Computed values

Formula; Space group; Case; Method; Remark; Result
amorphous multicomponent oxide with In, Ga and Zn cations in a mole ratio of 1:3:6; -; "Zn atom (bonded to 4 O; 2.97 Å from the defect) at interstitial H (charge -1; as a hydroxyl; nearest metals Zn at 2.2 Å, Zn at 2.4 Å, Ga at 2.4 Å, Zn at 2.7 Å and Zn at 2.8 Å)"; LAK on r²SCAN geometries; "such values missed their lab check; a learned potential made the glass; metals trap two of the electrons, and in HSE06 such forms are almost never as stable as charge +1; includes a lasting rearrangement of the glass"; quadrupole coupling C_Q of ⁶⁷Zn 28.9 MHz
reaction ScI3* + Al* → ScI2* + AlI* on Al/Sc-terminated Al3Sc(111) precovered with 16.4 Al per nm²; -; lateral cell area: 1.16 nm²; harmonic transition-state theory on rev-vdW-DF2; "this method missed its lab check on clean surfaces' barriers; the surface itself rearranges; the layer rearranges into a lower form than its reference; an adsorbed state may be short-lived; a lower minimum lies just before the saddle; may be too fast, as any rise to the separated fragments isn't counted"; "log10 of the forward rate constant in s⁻¹ (200 °C, per site at unit coverages) 8.2; log10 of the forward rate constant in s⁻¹ (300 °C, per site at unit coverages) 9.0; log10 of the forward rate constant in s⁻¹ (400 °C, per site at unit coverages) 9.5"
the reactant complex of the gas-phase insertion TaI5 + SiHCl → Ta(SiHClI)I4; -; singlet; ωB97X-D3(BJ); -; "entropy at 298 K and 1 bar relative to the separated reactants -169.3 J/(mol K); Ta-H distance (additional bond between the two reactants) 1.92 Å; Ta-H Mayer bond order (additional bond between the two reactants) 0.42; total Hirshfeld charge on the first reactant's atoms 0.10 e"
A-type lanthanum oxide; -; (Vac_O–N_O) defect complex, charge 0, spin 1/2, on the O site with 6 La at a mean 2.73 Å and the O site with 4 La at a mean 2.39 Å, about Cs symmetry, nucleus: La with 6 O at 2.30 to 2.71 Å, 3.91 Å from the atom with the most spin, mean of 2 alike; PBEsol on HSE06 geometries; -; net spin on the atom (in its Voronoi cell) 0.129 electrons
clean AlAs(001) with a c(4×4)β surface reconstruction; -; reaction Si2H6(g) → SiH3* + SiH3* (dissociative adsorption) at the two atoms of one dimer (bare As and bare As), the dimer sits at the centre of its block, 1.28 nm² lateral cell; rev-vdW-DF2//r²SCAN+rVV10; not checked against measurements; adsorption energy before reaction (negative if bound) -0.34 eV
IGZO (InGaZnO4); P2/m, no. 10; (N_O–Li_Zn) defect complex, cations ordered, O site, first shell of 2 Ga + 2 Zn with mean distance 2.03 Å, m_tot = 0 μB at q = 0 and 1 μB at q = -1, metastable (not lowest-energy) state at q = 0; DD-r²SCAN; "one charge is never the lowest (negative U); a lower electronic state was found"; "transition level above valence band (0/-1) 0.58 eV; transition level below conduction band (0/-1) 3.50 eV"
amorphous multicomponent oxide with In, Ga and Zn cations in a mole ratio of 4:1:1; -; In atom (bonded to 5 O at 2.06 to 2.33 Å), quenched, defect-free, sample ID 7; LAK on r²SCAN geometries; "such values missed their lab check, which had only other elements; a learned potential made the glass"; quadrupole coupling C_Q of ¹¹⁵In -199 MHz
gaseous Co(tBu-dad)2⁺; -; triplet, cation of: bis(1,4-di-tert-butyl-1,4-diazabutadiene)cobalt; ωB97X-D3(BJ); -; "Hirshfeld charge on the Co atom 0.32 e; least positive Hirshfeld charge on one 1,4-di-tert-butyl-1,4-diazabutadiene ligand 0.07 e; most positive Hirshfeld charge on one 1,4-di-tert-butyl-1,4-diazabutadiene ligand 0.62 e; Hirshfeld spin population on the Co atom 2.53; lowest Hirshfeld spin population on one 1,4-di-tert-butyl-1,4-diazabutadiene ligand -0.64; highest Hirshfeld spin population on one 1,4-di-tert-butyl-1,4-diazabutadiene ligand 0.12"